{"formula": "ScHf2N3", "sg": "P-3m1", "xc": "r²SCAN+rVV10", "ΔR between polarizations at 633 nm [points]": 5}
{"formula": "BiAsO4", "sg": "I41/a", "xc": "strained cells' levels (r²SCAN, without spin-orbit coupling)", "deformation potential Ξ of the conduction band [eV]": 6.7}
{"formula": "PrSi", "sg": "Pnma, No. 62", "xc": "DFT-r2SCAN", "crystallographic density D_x [g/cm³]": 5.66, "energy above the convex hull of competing phases [meV per atom]": -39, "Fermi-level density of states [per eV per atom]": 0.65, "experiment": "density 5.837 g/cm³ (X-ray)"}
{"formula": "Sr4As2O", "sg": "I4/mmm, No. 139", "xc": "DFT-r2SCAN", "shear modulus of elasticity [GPa]": 36, "E [GPa]": 87}